DFT results

With HISS, we obtain for interstitial H in non-crystalline In-Si oxide of metal ratio In:Si = 14:1 (remark: a learned potential made the glass; not checked against measurements; some of its traps are shallow in r2SCAN, and may ionise in a larger cell) a site-to-site standard deviation of the energy difference between the OH configuration with two adjacent trapped electrons and the hydride configuration (q = -1) of 0.42 eV.